Simulation summary

Formula & Symmetry & Case & Method & Remark & Result \\
\hline
MgTa$_2$O$_6$ & P4$_2$/mnm & Co-for-Mg substitution, 1-in-4 replacement & PBEsol+SOC & - & net spin moment of the cell 2.997 μB; largest spin moment on one atom 2.559 μB; largest orbital moment on one atom, in size 0.203 μB \\
V$_2$FePt$_5$ & Cmmm & - & DFT (PBEsol) & doubtful & mean distance from Fe to its 12 nearest neighbours 2.696 Å \\
CaPdCuZn & R3m & (11-20) slab, 6.4 Å thick film & HSE06 hybrid DFT & doubtful & density of states within about 0.2 eV of the Fermi level 0.324 states/eV per atom \\
Ta2W6NbMo & Amm2 & - & DFT (PBEsol) & - & density of states within about 0.4 eV of the Fermi level 0.470 states/eV per atom; shear modulus (Hill average) 123.7 GPa; Young's modulus (Hill average) 323.7 GPa; highest zone-centre vibration of the computed cell 271.8 cm⁻¹; energy of mixing from TaW3Mo and TaW3Nb in the Fmm2 structure -15.87 meV/atom; Poisson's ratio (Hill average) 0.308 \\
Ca$_2$Zn$_4$In$_3$Ga & P-4m2 & neutral Ga antisite on the In site (5-fold site), 30 atoms/cell & DFT (PBEsol) & - & density of states within about 0.4 eV of the Fermi level 0.355 states/eV per atom \\
Hg$_3$Zn$_3$Se$_2$Te$_4$ & Cm & neutral Hg vacancy (site 2 of 3), 36-site supercell, all Δμ = 0 relative to the elemental phases & SevenNet-0 (machine-learned potential) & - & formation energy 0.42 eV \\
Ti4N3 & R-3m & O substituting for N (site 2 of 2), 1 in 12 & DFT-LDA & doubtful: the average over energy may be far from the value at the Fermi level itself, and can even change the other way & density of states within about 0.4 eV of the Fermi level 0.493 states/eV per atom \\
HfTiNbN$_3$ & P3m1 & (11-20) slab, 6.2 Å thick film & r2SCAN meta-GGA & - & surface energy 2.65 J/m2 \\
La$_3$Ni$_3$Au$_3$Sn$_5$Sb & P1 & close dopant pair & BLYP & - & density of states within about 0.4 eV of the Fermi level 0.437 states/eV per atom \\
Mg$_2$GeSi$_2$O$_8$ & C2/m & (001) slab, 22.9 Å thick film & HSE06 hybrid DFT & - & electron affinity 3.51 eV \\
MoPd$_5$ & Cmmm & (010) slab, 5.8 Å thick film & r2SCAN+SOC & - & work function 4.37 eV \\
Ba$_2$AuO$_2$I & R-3m & - & DFT (PBEsol) & without LO-TO splitting & highest zone-center phonon 584 cm-1 \\
Pd$_8$As$_2$P & C2/m & (100) slab, 13.5 Å thick film & r2SCAN meta-GGA & - & mean distance to the nearest neighbour 2.413 Å; distance between the film's outermost nuclei 12.23 Å; shortest distance between two atoms 2.223 Å \\
Ir$_3$Si & I4/mcm & Sn-for-Ir substitution (12-fold site), 1-in-24 replacement & HSE06 hybrid DFT & - & density of states within about 0.4 eV of the Fermi level 0.332 states/eV per atom \\
LaCo$_4$Si & Cmmm & - & r2SCAN meta-GGA & - & density of states within about 0.4 eV of the Fermi level 1.212 states/eV per atom; spin polarisation near the Fermi level -59.04 %; largest spin moment on one atom 1.324 μB \\
PtFeO$_2$ & R-3m & (11-20) slab, 5.6 Å thick film & r2SCAN meta-GGA & - & density of states within about 0.2 eV of the Fermi level 0.441 states/eV per atom; spin polarisation near the Fermi level 32.76 %; largest spin moment on one atom 3.932 μB \\